DFT results

With PBE, we obtain for Cd9Zn2HgS12 (Cm) (remark: doubtful: it includes the strain energy of another functional's geometry) a ΔH_mix relative to Cd3ZnS4 (Cm) and Cd3HgS4 (Cm) of -2.713 meV per atom.
Calculations on Cd9ZnHg2S12 (Cm) with r²SCAN+D4 (remark: doubtful: it includes the strain energy of another functional's geometry) yield a ΔH_mix relative to Cd3ZnS4 (Cm) and Cd3HgS4 (Cm) of -3.133 meV per atom.